According to rev-vdW-DF2, an ordered monolayer of the thiol C8H18S (R-SH → RS* + ½ H2, R = octyl) on bare Ni(111) surface (4.81 molecules per nm², 1 per cell) has a no. of gauche bonds in tails of 0 per cell, a mean number of adsorbate–substrate bonds of 3 per molecule and an avg. bond length, adsorbate S to substrate Ni of 2.21 Å.
According to rev-vdW-DF2, an ordered monolayer of the alcohol C8H18O (R-OH → RO* + ½ H2, R = octyl) on pristine (110) face of NiAl (4.33 molecules per nm², 1 per cell) has a no. of gauche bonds in tails of 0 per cell, a mean number of adsorbate–substrate bonds of 2 per molecule and an avg. bond length, adsorbate O to substrate Al of 1.97 Å.
At the rev-vdW-DF2 level, an ordered monolayer of the amine C4H11N (R-NH2 → RNH2*, R = butyl) on bare TiN(100) (4.48 molecules per nm², 2 per cell) shows a no. of gauche bonds in tails of 0 per cell, a mean number of adsorbate–substrate bonds of 1 per molecule and an avg. bond length, adsorbate N to substrate Ti of 2.33 Å.
At the rev-vdW-DF2 level, an ordered monolayer of the phosphonic acid C4H11O3P (R-PO(OH)2 → RPO3H* + ½ H2, R = butyl) on bare Pd(111) surface (3.81 molecules per nm², 1 per cell) (remark: r2SCAN+rVV10's magnetism here may be an artefact) shows a no. of gauche bonds in tails of 0 per cell, a mean number of adsorbate–substrate bonds of 2 per molecule and an avg. bond length, adsorbate O to substrate Pd of 2.14 Å.
At the rev-vdW-DF2 level, an ordered monolayer of the thiol C11H22S (R-SH → RS* + ½ H2, R = undec-10-enyl) on bare Ag(111) surface (4.63 molecules per nm², 1 per cell) (remark: without the metal adatoms that real thiolates bind) shows a no. of gauche bonds in tails of 0 per cell, a mean number of adsorbate–substrate bonds of 2 per molecule and an avg. bond length, adsorbate S to substrate Ag of 2.52 Å.
According to rev-vdW-DF2, an ordered monolayer of the carboxylic acid C13H26O2 (R-COOH → RCOO* + H*, R = dodecyl, H* on a surface anion) on bare rutile TiO2(110) (3.49 molecules per nm², 2 per cell) (remark: sensitive to the slab's thickness) has a no. of gauche bonds in tails of 0 per cell, a mean number of adsorbate–substrate bonds of 1.5 per molecule and an avg. bond length, adsorbate O to substrate Ti of 2.06 Å.
At the rev-vdW-DF2 level, an ordered monolayer of the amine C10H6F17N (R-NH2 → RNH2*, R = 1H,1H,2H,2H-perfluorodecyl) on bare Ta(110) (3.26 molecules per nm², 1 per cell) shows a no. of gauche bonds in tails of 0 per cell, a mean number of adsorbate–substrate bonds of 1 per molecule and a distance from the adsorbed molecule's N to the surface Ta it is bonded to of 2.34 Å.
At the rev-vdW-DF2 level, an ordered monolayer of the thiol C12H26S (R-SH → RS* + ½ H2, R = dodecyl) on bare θ-TaN(0001), ending in Ta (5.38 molecules per nm², 2 per cell) shows a no. of gauche bonds in tails of 0 per cell, a mean number of adsorbate–substrate bonds of 3 per molecule and an avg. bond length, adsorbate S to substrate Ta of 2.51 Å.
According to rev-vdW-DF2, an ordered monolayer of the thiol C12H26S (R-SH → RS* + ½ H2, R = dodecyl) on adsorbate-free β-phase Mo2N(001) (5.54 molecules per nm², 1 per cell) (remark: r2SCAN+rVV10's magnetism here may be an artefact) has a no. of gauche bonds in tails of 0 per cell, a mean number of adsorbate–substrate bonds of 2 per molecule and an avg. bond length, adsorbate S to substrate Mo of 2.53 Å.
According to rev-vdW-DF2, an ordered monolayer of the silanetriol C12H28O3Si (O-H* + R-Si(OH)3 → O-Si(OH)2R* + H2O, R = dodecyl) on hydroxylated wurtzite ZnO(0001), with 5.6 bridging OH per nm² (3.7 molecules per nm², 2 per cell) (remark: the polar slab has an unscreened field; the silanes aren't cross-linked; protons moved, so the layer isn't quite the equation's product; includes a rearrangement of the surface) has a no. of gauche bonds in tails of 0 per cell, a mean number of adsorbate–substrate bonds of 2.5 per molecule, an avg. bond length, adsorbate Si to substrate O of 1.63 Å and an avg. bond length, adsorbate O to substrate Zn of 2.04 Å.
According to rev-vdW-DF2, an ordered monolayer of the amine C10H6F17N (R-NH2 → RNH2*, R = 1H,1H,2H,2H-perfluorodecyl) on pristine (100) face of MgO (3.79 molecules per nm², 2 per cell) has a no. of gauche bonds in tails of 0 per cell, a mean number of adsorbate–substrate bonds of 1 per molecule and an avg. bond length, adsorbate N to substrate Mg of 2.30 Å.
At the rev-vdW-DF2 level, an ordered monolayer of the phosphonic acid C4H11O3P (R-PO(OH)2 → RPO3H* + ½ H2, R = butyl) on pristine (110) face of RuAl (3.99 molecules per nm², 1 per cell) (remark: r2SCAN+rVV10's magnetism here may be an artefact) shows a no. of gauche bonds in tails of 0 per cell, a mean number of adsorbate–substrate bonds of 2 per molecule, a distance from the adsorbed molecule's O to the surface Al it is bonded to of 1.89 Å and a distance from the adsorbed molecule's O to the surface Ru it is bonded to of 2.22 Å.